Calculations on the (11-20) surface of Ti2TaNbC3 (space group R3m) (7.7 Å film) with DFT (PBEsol) yield an electronic density of states near the Fermi level (within about 0.2 eV) of 0.577 states/eV per atom.
Calculations on a (100)-oriented surface of InAl2P2As (space group I-4m2, tetragonal) (8.0 Å thick film) with DFT (PBEsol) yield an ionisation energy of 5.41 eV.
With r2SCAN+SOC, we obtain for a substitutional Si impurity at the Bi site (site 2 of 2) in LiIrBi2O6 (space group R3, rhombohedral) (on 1 of 6 sublattice sites) (remark: doubtful: it includes the strain energy of another functional's geometry) a substitution energy of -2.84 eV.
Calculations on Pb2CrReO6 (space group Fm-3m) with MACE-MPA-0 (machine-learned potential) yield a V/N of 12.9 Å³ per atom.
Calculations on a neutral Pt vacancy (site 2 of 2) in TiSnPt2S8 (space group P3m1, trigonal) (supercell size: 36 atoms) with PBEsol0 (remark: doubtful) yield a theoretical largest spacing between adjacent energy levels near the Fermi level of 1.042 eV and a theoretical energy separation between the highest filled and lowest empty states of 1.042 eV.
With DFT-LDA, we obtain for a (100)-oriented surface of Sc2Ni2In (space group P4/mbm, tetragonal) (10.6 Å thick film) a work function of 3.49 eV.
With HISS, we obtain for a (010)-oriented surface of monoclinic GdNbO4 (11.0 Å thick film) an ionisation energy of 8.74 eV.
Calculations on Ge substituting for O (site 3 of 8) in Cu2Nb8O21 (space group C2/m) (1 in 21) with DFT (PBEsol) yield a substitution energy of 7.69 eV.
Calculations on YScSe2 (space group P-3m1, trigonal) with DFT (PBEsol) yield a c13 of 72.53 GPa, a c33 of 148.6 GPa, a c44 of 76.05 GPa, a Poisson's ratio (Hill) of 0.262, a polycrystalline P-wave velocity of 5.220 km/s and a polycrystalline transverse sound velocity of 2.963 km/s.
Calculations on a neutral Sn antisite on the Ge site (next to 3 Ge and 1 Sn) in SnSiGe2 (space group Pm, monoclinic) (pure-element reservoirs, 32-atom supercell) with r2SCAN meta-GGA yield a formation energy E_f of 0.04 eV.
With DFT-LDA, we obtain for La3Pt2Ge4 (space group C2/m, monoclinic) an electronic density of states near the Fermi level (within about 0.4 eV) of 0.556 states/eV per atom.
With DFT (PBEsol), we obtain for U2Cu4As5 (space group I4/mmm, tetragonal) a total magnetic moment per atom of 0.32 μB/atom.
With DFT (PBEsol), we obtain for RaAg2SiS4 (space group I222, orthorhombic) an a of 6.559 Å, a cell length b of 6.942 Å, a cell length c of 8.100 Å, a mass density of 5.385 g/cm^3, a nearest-neighbor distance averaged over all atoms of 2.356 Å and an Ag–neighbour distance averaged over the 2 closest atoms of 2.446 Å.
Calculations on a substitutional Ga impurity at the Si site (site 1 of 2) in Ti2SiMoC4 (space group P3m1, trigonal) (on 1 of 6 sublattice sites) with DFT-LDA (remark: doubtful: it includes the strain energy of another functional's geometry) yield a substitution energy of 0.80 eV.
Calculations on K2MnHgCl6 (space group P-1, triclinic) with HSE06 hybrid DFT (remark: not the ground state) yield an enthalpy of formation of -1.53 eV atom⁻¹.
With DFT (PBEsol), we obtain for Sr3PtGa3Ge2 (space group P-62m, hexagonal) (remark: without LO-TO splitting) a highest phonon wavenumber at q = 0 (without LO–TO splitting) of 187 cm⁻¹.
Calculations on BaOsCoO6 (space group P312, trigonal) with DFT (PBEsol) yield a V/N of 13.8 Å³ per atom.
Calculations on Y3Sn7 (space group Cmmm, orthorhombic) with HSE06 hybrid DFT yield an electronic density of states near the Fermi level (within about 0.2 eV) of 0.338 states/eV per atom.
Calculations on a (010)-oriented surface of CsRbTlBi (space group Imm2, orthorhombic) (9.4 Å thick film) with r2SCAN meta-GGA yield a theoretical band gap E_g of 0.17 eV.
With SevenNet-0 (machine-learned potential), we obtain for Ta substituting for Ti (12-fold site) in Ti5Se4 (space group I4/m) (1 in 15) a substitution energy of 0.69 eV.
With r2SCAN meta-GGA, we obtain for the (001) surface of Tl2TeCl2Br4 (space group C2/m) (12.1 Å film) a surface energy σ of 0.07 J m-2.
Calculations on a neutral Ir vacancy (next to 12 Ir) in ZrIr7 (space group Fm-3m, cubic) (supercell size: 32 atoms) with mBEEF yield an electronic density of states near the Fermi level (within about 0.4 eV) of 0.729 states/eV per atom.
With HSE06 hybrid DFT, we obtain for a neutral Hf antisite on the Ir site (12-fold site) in HfIr6Si4 (space group P-6m2, hexagonal) (pure-element reservoirs, 33-atom supercell) (remark: doubtful: it includes the strain energy of another functional's geometry) a formation energy E_f of 2.07 eV.
With MVS, we obtain for a (101)-oriented surface of Cr2B (space group I4/mcm, tetragonal) (11.4 Å thick film) an electronic density of states near the Fermi level (within about 0.2 eV) of 0.919 states/eV per atom.